Calculated properties

| crystal | symmetry | theory | area-normalized exfoliation energy [meV/Å^2] | exfoliation energy E_exf [meV/atom] | E_exf (lower-energy stacking) [meV/Å^2] |
|---|---|---|---|---|---|
| orthorhombic WO2Cl2 | #26 | r²SCAN+rVV10 | 5.7 | 17 | 11.4 |